DFT results

TbNiGa2 in Cmcm / r²SCAN (remark: without LO-TO splitting) / highest optical phonon frequency at Γ 233 1/cm
B1 ScSb / r²SCAN / energy of the highest-frequency phonon mode 30 meV